We ran r2SCAN meta-GGA on Y₅Pd₄Ga [P4/mmm, No. 123] (remark: metallic, and in good metals electrons carry most of the heat) and found that its Pugh's ductility index (B/G) is 2.62, its longitudinal sound velocity is 4.35 km s⁻¹, its shear sound velocity is 2.19 km s⁻¹, its average sound speed v_avg is 2.46 km s⁻¹, its θ_D is 262 K and its minimum lattice contribution to the thermal conductivity is 0.62 W m-1 K-1.